DFT results

Crystal & Symmetry & System & Method & Remark & Result \\
\hline
Cs3AuO (cesium gold oxide) & P63/mmc, no. 194 & (11-20) slab & r2SCAN & - & specific surface energy 0.1 J/m² \\
KGaTe2 (potassium gallium telluride) & I-42d, no. 122 & - & DD-r2SCANH with spin-orbit coupling & - & calculated bandgap 2.5 eV \\
ordered CuAlTe0.5S1.5 & C2, no. 5 & - & r2SCAN & - & volume 20 Å³/atom \\
K2Ba2O3 (potassium barium oxide) & R-3m, no. 166 & - & r2SCAN & - & crystal density 4.45 g/cm^3; signed distance to the hull of all other phases (positive above) 35 meV atom⁻¹; cohesive energy 4.08 eV per atom \\
Sc3GeTe2 & R-3m, no. 166 & - & r2SCAN, from the optical spectrum & - & intraband plasma frequency 2.97 eV \\
ZnHfN2 (zinc hafnium nitride) & P3m1, no. 156 & temperature: 300 & HSE06 & - & BTE-predicted c-direction phonon thermal conductivity κph at 300 K in HSE06 9.11 W/m·K \\
NiVO4 (nickel vanadium oxide) & C2/m, no. 12 & temperature: 300 & HSE06 & without scattering by spins & maximum directional lattice thermal conductivity κ_lat at T = 300 K (BTE with HSE06 force constants) 17.01 W/m·K; κL,avg (300 K, isotopically pure, BTE, HSE06) 13.44 W/m·K; 300 K lattice thermal conductivity (LTC) along a from the Peierls–Boltzmann equation using HSE06 15.89 W/m·K; lattice thermal conductivity along the b axis at 300 K from the Boltzmann transport equation with HSE06 17.01 W/m·K; BTE-predicted c-direction phonon thermal conductivity κph at 300 K in HSE06 7.79 W/m·K \\
Bi2MgMnO6 & R3 & - & r2SCAN+U & - & calculated Eg (direct) 2.13 eV \\
CeZr6O14 & Pmm2 & - & r2SCANh & - & ε_inf 5.02; lowest optical phonon frequency at Γ 34 cm-1; highest zone-centre vibrational frequency including the LO shift 760 cm-1 \\
SrRhP & P21/c & - & r2SCAN+rVV10 & - & crystal density 5.78 g/cm^3; signed distance to the hull of all other phases (positive above) 42 meV atom⁻¹; cohesive energy 4.88 eV per atom; DOS at EF 0.31 per eV per atom \\
Ba2SrTi2O7 & Fmm2 & temperature: 300 & Boltzmann equation in r2SCAN & - & directionally averaged lattice contribution to the thermal conductivity at 300 K (DFT, r2SCAN) 3.98 W/m·K; lowest directional κL at 300 K (r2SCAN, phonon BTE) 2.26 W/m·K; max/min LTC anisotropy at 300 K (DFT-r2SCAN + BTE) 2.19; mean fractional phonon linewidth at T = 300 K from r²SCAN Boltzmann transport calculations 3.74 %; r2SCAN BTE coherent share of κ_lat at 300 K 14.16 % \\
Li4Co3Fe(PO4)4 & Pm & temperature: 300, mass of: Li, mass: 1.0 & Boltzmann equation in PET-OMat, on a structure that the potential relaxed and DFT didn't, with Li's mass set to 1 & - & mean frequency-normalised phonon broadening at 300 K from Boltzmann transport using an ML force field with one element's atomic mass artificially changed 4.42 %; wave-like tunneling fraction of κL at 300 K from the Boltzmann transport equation with a machine learning potential and one element's atomic mass altered 15.53 %; relative contribution of four-phonon processes to the scattering of heat-carrying modes at 300 K, from the Boltzmann transport equation with a machine-learned potential and one element's atomic mass modified 8.1 %; phonon mean free path at 50% cumulative lattice thermal conductivity at 300 K (BTE, machine-learning potential, one element's mass changed) 14.7 nm \\
ZnBeS2 (zinc beryllium sulfide) & R3m, no. 160 & - & r2SCAN & - & total magnetic moment per atom 0.0 Bohr magnetons per atom \\
Tm4B6O15 & C2/c, no. 15 & - & DD-r2SCANH & 4f levels left out & calculated bandgap 9.0 eV \\
Sc2TiN3 & I4/mmm & - & r2SCAN with the coupling to phonons & - & γ (r2SCAN, with SOC correction if any) 4.55 mJ/(mol K²) \\
InV3O8 (indium vanadium oxide) & P1, no. 1 & - & r2SCAN+U & - & total magnetic moment per atom 0.2 Bohr magnetons per atom \\
PbGa2O5 (lead gallium oxide) & Cmcm, no. 63 & - & r2SCANh & without LO-TO splitting & maximum zone-center phonon frequency (no LO-TO splitting) 781 cm-1 \\
Fe3Ni5 & Cmmm & - & r2SCAN+DMFT at 600 K with a fixed double counting, paramagnetic, with an assumed rate for phonons & - & ρ_DMFT(600 K) 86 μΩ·cm; DFT+DMFT thermopower S(600 K) 9.5 μV K⁻¹ \\
GaAl2P3 & Imm2 & temperature: 300, grain: 20, mass of: Ga, mass: 27.0 & Boltzmann equation in r2SCAN, with Ga's mass set to 27 & - & relative coherence contribution to the lattice thermal conductivity at 300 K (BTE, r2SCAN, one element's mass changed) 0.31 %; r2SCAN BTE 4ph share of heat-carrying phonon scattering at T = 300 K with mass substitution on one element 8.4 %; phonon MFP at 50% κL accumulation at 300 K from the r2SCAN BTE with the atomic mass of one element modified 242.1 nm; κph,a (300 K, r2SCAN BTE, modified mass for one atomic species) 96.77 W/m·K; b-axis lattice thermal conductivity at 300 K (BTE, r2SCAN) with the atomic mass of one element changed 91.96 W/m·K; c-axis lattice thermal conductivity at 300 K from the Boltzmann transport equation in r2SCAN with the atomic mass of one element altered 96.30 W/m·K \\
TiPtSi (titanium platinum silicide) & Pnma, no. 62 & (112) slab & r2SCAN & - & work function 4.6 eV \\
CsCdP (cesium cadmium phosphide) & P4/nmm, no. 129 & - & HSE06 & - & formation energy -0.4 eV per atom \\
TaMoC (tantalum molybdenum carbide) & C2/m, no. 12 & - & r2SCAN & - & total magnetic moment per atom 0.0 Bohr magnetons per atom \\
Ti2ON2 (111) & P1, no. 1 & - & r2SCAN & - & specific surface energy 1.2 J/m² \\
Fe-In-Sn compound Fe8In2Sn & C2/m, no. 12 & - & r2SCAN & - & total magnetic moment per atom 1.9 Bohr magnetons per atom \\
Ge2Se3 & P21/c, no. 14 & - & optB86b-vdW & - & crystal density 4.96 g/cm^3; signed distance to the hull of all other phases (positive above) 59 meV atom⁻¹ \\
Al2Si2O7 & C2/c, no. 15 & - & strained cells' stresses (r2SCAN) & - & longitudinal modulus used as AMSET input 263 GPa \\
La3Au8Al3 & Immm & - & r2SCAN & - & logarithmic average phonon frequency ω_log in r2SCAN 8.2 meV; intrinsic London penetration depth calculated with r²SCAN 69 nm; clean-limit coherence length (r2SCAN) 491 nm; electron–phonon coupling constant times mean square phonon energy in r2SCAN 88 meV² \\
Ba2P7Cl & P21/m & (001) surface & r2SCAN & - & E_vac − E_VBM 4.6 eV \\
Rh3Sn & P63/mmc & - & r2SCAN & - & formation energy -0.3 eV per atom \\
Na2SnB2O6 & R-3, no. 148 & - & HSE06, with r2SCAN's spin-orbit correction & - & calculated photodiode Eg 5.29 eV \\
ordered Cd0.2Zn0.8Se0.8S0.2 & Imm2, no. 44 & - & HSE06 & - & volume 24 Å³/atom \\
ordered HgSe0.25S0.75 & Pmn21, no. 31 & - & r2SCAN+rVV10 & - & total magnetic moment per atom 0.0 Bohr magnetons per atom \\